Computed values

crystal & case & functional & remark & energy barrier for migration along [$\bar{1}$01] of the pair formed by In on a Cu site and a Cu vacancy [eV] & energy barrier for migration along [1$\bar{2}$1] of the pair formed by In on a Cu site and a Cu vacancy [eV] \\
\hline
in-plane In diffusion at the Cu(111)/TiN(111) coincidence interface (N-terminated TiN) & matched at 4:3 surface cells, rotated by 30°, TiN strained by -2.4% and -2.4% & r²SCAN & this method missed its lab check; an idealized interface & 0.87 & 0.87 \\